Calculated properties

According to harmonic transition-state theory on rev-vdW-DF2, the reaction CH3C(CH)NCH* → CH2C(CH)NCH* + H* on Si-terminated CoSi2(111) (remark: this method missed its lab check on barriers) has a log10 of the forward rate constant in s⁻¹ (200 °C) of 3.5, a log10 of the forward rate constant in s⁻¹ (300 °C) of 5.1, a log10 of the forward rate constant in s⁻¹ (400 °C) of 6.2 and a log10 of the backward rate constant in s⁻¹ (300 °C, per site at unit coverages) of 8.7.